r²SCAN+rVV10 run on Pm-3m YZn(100) on C2/c BiVO4(010) finished: shortest distance across the interface = 2.17 Å, interface dipole = -1.92 eV
r²SCAN+rVV10 run on P4/nmm HfSiS(001) on Cmcm HfSi2(010) finished: shortest distance across the interface = 2.68 Å, work function of HfSiS minus that of HfSi2 = 1.06 eV
r²SCAN+rVV10 run on Pmmn Cu3Al(021)/P4/nmm BaHfN2(001) interface finished: shortest distance across the interface = 1.93 Å, interface dipole = 3.86 eV
r²SCAN+rVV10 run on Pm-3m RuAl(100)/Cmce LaOS(110) interface, lattice match 2 finished: shortest distance across the interface = 2.25 Å, interface dipole = 1.97 eV
r²SCAN+rVV10 run on Im-3m Cr(110) on P-4m2 AlInAs2(100) [zincblende (110)] finished: shortest distance across the interface = 2.50 Å, interface dipole = 0.617 eV
r²SCAN+rVV10 run on Pm-3m YZn(110)/F-43m BN(110) interface finished: shortest distance across the interface = 2.47 Å, interface dipole = -1.19 eV
r²SCAN+rVV10 run on Fm-3m Al(100)/P-3m1 Nd2O2Se(01-11) interface finished: shortest distance across the interface = 1.85 Å, interface dipole = 1.25 eV
r²SCAN+rVV10 run on P4/mmm TiAlN2(110) [rock salt (100)]/Pnma Li3PO4(101) interface, lattice match 2 finished: shortest distance across the interface = 1.87 Å, interface dipole = 0.479 eV
r²SCAN+rVV10 run on R-3m MoB2(10-14)/Pnma BaCu2Se2(100) interface finished: shortest distance across the interface = 2.05 Å, interface dipole = 0.0479 eV
r²SCAN+rVV10 run on P42/mnm GeO2(110)/Ima2 Ba2In2O5(100) interface finished: shortest distance across the interface = 1.79 Å
r²SCAN+rVV10 run on I4/mmm NbGa3(101)/I-42d AgGaTe2(110) interface finished: shortest distance across the interface = 2.50 Å, interface dipole = 0.0117 eV
r²SCAN+rVV10 run on Fd-3m ZrMo2(111)/Fddd RuAl2(001) interface finished: shortest distance across the interface = 2.61 Å, interface dipole = 0.159 eV